DFT results

Formula  Symmetry  System  Functional  Result
tetragonal Al2Pt2Ca  P4/nmm, No. 129  (001) slab  the study of adsorption in HSE06 (starting from r²SCAN's structures)  CO adsorption energy (HSE06) -0.99 eV
tetragonal SnHgRb2Te4  I-42m, No. 121  (100) slab, slab: large  the study of adsorption in HSE06 (starting from r²SCAN+rVV10's structures)  CO adsorption energy (HSE06) -0.11 eV
monoclinic NbInO4  -  (010) slab  the study of adsorption in HSE06 (starting from r²SCAN+rVV10's structures)  CO adsorption energy (HSE06) -0.26 eV
monoclinic BiKO2  C2/c, No. 15  (010) slab  the study of adsorption in HSE06 (starting from r²SCAN+rVV10's structures)  CO adsorption energy (HSE06) -0.26 eV
monoclinic Ta2Zn3O8  C2/c, No. 15  (110) slab  the study of adsorption in HSE06 (starting from r²SCAN's structures)  CO adsorption energy (HSE06) -0.45 eV
tetragonal SnCd2GeP4  I-4, No. 82  (100) slab  the study of adsorption in HSE06 (starting from r²SCAN+rVV10's structures)  CO adsorption energy (HSE06) -0.42 eV
tetragonal GeSiS4  I-4, No. 82  (110) slab  the study of adsorption in HSE06 (starting from r²SCAN+rVV10's structures)  CO adsorption energy (HSE06) -0.18 eV
stannite HgCu2GeS4  -  (001) slab  the study of adsorption in HSE06 (starting from r²SCAN's structures)  CO adsorption energy (HSE06) -0.42 eV
trigonal Nb6CsTe8  P-3, No. 147  (10-10) slab  the study of adsorption in HSE06 (starting from r²SCAN+rVV10's structures)  CO adsorption energy (HSE06) -2.34 eV
cubic UCdF6  Fm-3m, No. 225  (100) slab  the study of adsorption in HSE06 (starting from r²SCAN+rVV10's structures)  CO adsorption energy (HSE06) -0.26 eV
åkermanite-type MnBa2Ge2O7  -  (101) slab  the study of adsorption in HSE06 (starting from r²SCAN's structures)  CO adsorption energy (HSE06) -0.33 eV; H2O adsorption energy (HSE06) -0.98 eV; ΔEad(CO) − ΔEad(H2O) from hybrid DFT (HSE06) 0.64 eV
monoclinic CsC2AsH6Se2  C2/c, No. 15  (110) slab  the study of adsorption in HSE06 (starting from r²SCAN's structures)  CO adsorption energy (HSE06) -0.05 eV
tetragonal Sn2BeMgP4  I-4, No. 82  (100) slab  the study of adsorption in HSE06 (starting from r²SCAN's structures)  CO adsorption energy (HSE06) -0.85 eV
chalcopyrite CdGeP2  I-42d  (110) surface  the study of adsorption in HSE06 (starting from r²SCAN's structures)  CO adsorption energy (HSE06) -0.18 eV
orthorhombic BiLiO2  Ibam, No. 72  (010) slab  the study of adsorption in HSE06 (starting from r²SCAN+rVV10's structures)  CO adsorption energy (HSE06) -0.03 eV
CsHg5Cl11  C2/m  (010) surface  the study of adsorption in HSE06 (starting from r²SCAN+rVV10's structures)  CO adsorption energy (HSE06) -0.02 eV
tetragonal ZnCdGe2P4  I-4, No. 82  (100) slab  the study of adsorption in HSE06 (starting from r²SCAN's structures)  CO adsorption energy (HSE06) -0.19 eV
SnCdP2 chalcopyrite  -  (102) slab  the study of adsorption in HSE06 (starting from r²SCAN+rVV10's structures)  CO adsorption energy (HSE06) -0.86 eV
monoclinic Sr2P2Se6  P2_1/c, No. 14  (100) slab  the study of adsorption in HSE06 (starting from r²SCAN+rVV10's structures)  CO adsorption energy (HSE06) -0.27 eV
MgHg4Te5  I-4m2  (1110) surface  the study of adsorption in HSE06 (starting from r²SCAN+rVV10's structures)  CO adsorption energy (HSE06) -0.35 eV
chalcopyrite InLiTe2  -  (110) slab  the study of adsorption in HSE06 (starting from r²SCAN+rVV10's structures)  CO adsorption energy (HSE06) -0.28 eV
orthorhombic ZnPt2Hf  Pmmn, No. 59  (001) slab  the study of adsorption in HSE06 (starting from r²SCAN's structures)  CO adsorption energy (HSE06) -0.955 eV
Ag2CdSiTeS3  Cm  (010) surface  the study of adsorption in HSE06 (starting from r²SCAN's structures)  CO adsorption energy (HSE06) -0.24 eV
tetragonal InCd2AgSe4  I-42m, No. 121  (101) slab  the study of adsorption in HSE06 (starting from r²SCAN+rVV10's structures)  CO adsorption energy (HSE06) -0.17 eV